Calculated properties

Calculations on C on Ga's site with added H near the interface of Al2O3 on GaN(0001) (3.3 Å into the GaN from interface 1, the Ga face, (0001), of GaN against Al2O3) with DFT (r2SCAN) (remark: one site in one model; one charge is only metastable; the passivant doesn't stay bonded at the defect; includes a wider rearrangement of the stack; the same calculation in HSE06 missed its lab check) yield a Fermi level position above the GaN VBM where the stable charge state changes between +3 and +2 of -0.69 eV.
With HISS, we obtain for a Ga-site vacancy close to the interface of SiO2 on the polar GaN faces (1.2 Å into the GaN from interface 2, the N face, (000-1), of GaN against SiO2, at a site bonded to 4 N) (remark: one site in one model; one charge is only metastable; includes a wider rearrangement of the stack; not converged with the cell's size; the same calculation in HSE06 missed its lab check) a Fermi level position above the GaN VBM where the stable charge state changes between +4 and +3 of -0.23 eV.
Calculations on a Ga vacancy near the interface between Al2SiO5 and GaN(0001) (3.5 Å into the GaN from interface 1, the Ga face, (0001), of GaN against Al2SiO5) with DFT (r2SCAN) (remark: one site in one model; the same calculation in HSE06 missed its lab check) yield a Fermi level position above the GaN VBM where the stable charge state changes between -2 and -3 of 1.93 eV.